First-principles data

formula & space group & method & remark & E$_{surf}$ [J m⁻²] \\
\hline
SrBi$_{2}$O$_{6}$ (0001) & P$\bar{3}$1m, No. 162 & r²SCAN & perhaps lowered by a distortion & 1.48 \\